Q: What does r2SCAN meta-GGA give for HfTiZn3 (space group Cmcm, #63)?
A: The mean Bader charge on hafnium atoms is 1.32 e, the mean Bader charge on titanium atoms is 1.02 e and the mean Bader charge on zinc atoms is -0.78 e.

Task: estimate the r2SCAN meta-GGA result for Sc2IrAl3 (space group P6_3/mmc, #194).
Answer: mean Bader charge on scandium atoms 1.49 e, mean Bader charge on iridium atoms -4.60 e and mean Bader charge on aluminum atoms 0.54 e

Task: estimate the r2SCAN meta-GGA result for Nb4MnRu5 (space group C2/m, #12).
Answer: mean Bader charge on niobium atoms 1.17 e, mean Bader charge on manganese atoms 0.14 e and mean Bader charge on ruthenium atoms -0.97 e

Task: estimate the r2SCAN meta-GGA result for MnPt9Cu2 (space group P4/mmm, #123).
Answer: mean Bader charge on manganese atoms 1.14 e, mean Bader charge on platinum atoms -0.24 e and mean Bader charge on copper atoms 0.50 e

Q: What does r2SCAN+rVV10 give for Fr2UO2S2 (space group C2/m)?
A: The mean Bader charge on francium atoms is 0.85 e, the mean Bader charge on uranium atoms is 2.66 e, the mean Bader charge on oxygen atoms is -1.04 e and the mean Bader charge on sulfur atoms is -1.15 e.

Q: What does r2SCAN+rVV10 give for HfP2S7 (space group Fddd, #70)?
A: The mean Bader charge on hafnium atoms is 2.23 e, the mean Bader charge on phosphorus atoms is 1.60 e and the mean Bader charge on sulfur atoms is -0.78 e.

Q: What does r2SCAN meta-GGA give for ZrCu3 (space group Fm-3m, #225)?
A: The mean Bader charge on zirconium atoms is 1.57 e and the mean Bader charge on copper atoms is -0.52 e.

Task: estimate the r2SCAN+rVV10 result for Fr2Mg2Po3 (space group C2/m, #12).
Answer: mean Bader charge on francium atoms 0.75 e, mean Bader charge on magnesium atoms 1.57 e and mean Bader charge on polonium atoms -1.55 e

Q: What does r2SCAN meta-GGA give for La2Ni5Cu5 (space group Pmmm, #47)?
A: The mean Bader charge on lanthanum atoms is 1.43 e, the mean Bader charge on nickel atoms is -0.33 e and the mean Bader charge on copper atoms is -0.24 e.

Q: What does r2SCAN+rVV10 give for InTe3 (space group Cmcm, #63)?
A: The mean Bader charge on indium atoms is 0.76 e and the mean Bader charge on tellurium atoms is -0.25 e.

Q: What does r2SCAN meta-GGA give for NdCr4Al8 (space group I4/mmm, #139)?
A: The mean Bader charge on neodymium atoms is 1.36 e, the mean Bader charge on chromium atoms is -0.42 e and the mean Bader charge on aluminum atoms is 0.04 e.

Q: What does r2SCAN+rVV10 give for C15H13FO2 (space group P-1, #2)?
A: The mean Bader charge on carbon atoms is 0.11 e, the mean Bader charge on hydrogen atoms is 0.11 e, the mean Bader charge on oxygen atoms is -1.19 e and the mean Bader charge on fluorine atoms is -0.68 e.